Q: What does r2SCAN+rVV10 give for a Pca2_1 HfO2 (011) slab in vacuum (8 cation layers) (polar axis c, with 1 × (F⁻ added on the positive face and H⁺ added on the negative face) per 37 Å² cell) (remark: not checked against measurements)?
A: The average net cation charge from Bader analysis in cation layer 1, counted from the face with positive bound charge is 2.63 e, the average net cation charge from Bader analysis in cation layer 2, counted from the face with positive bound charge is 2.64 e, the average net cation charge from Bader analysis in cation layer 3, counted from the face with positive bound charge is 2.66 e, the average net cation charge from Bader analysis in cation layer 4, counted from the face with positive bound charge is 2.66 e, the average net cation charge from Bader analysis in cation layer 5, counted from the face with positive bound charge is 2.66 e and the average net cation charge from Bader analysis in cation layer 6, counted from the face with positive bound charge is 2.66 e.

Q: What does r2SCAN+rVV10 give for an unsupported (011) nanosheet comprising 8 cationic layers of antipolar Pbca-ZrO2 (indexed on a 10.1 × 5.3 × 5.1 Å cell, with 3 H2O taken up on each face per 74 Å² cell) (remark: not checked against measurements; sensitive to the arrangement of H)?
A: The average cation Bader charge in cation layer 1 (counted from the surface with the higher vacuum level) is 2.66 e, the average cation Bader charge in cation layer 2 (counted from the surface with the higher vacuum level) is 2.68 e, the average cation Bader charge in cation layer 3 (counted from the surface with the higher vacuum level) is 2.68 e, the average cation Bader charge in cation layer 4 (counted from the surface with the higher vacuum level) is 2.68 e, the average cation Bader charge in cation layer 5 (counted from the surface with the higher vacuum level) is 2.68 e and the average cation Bader charge in cation layer 6 (counted from the surface with the higher vacuum level) is 2.68 e.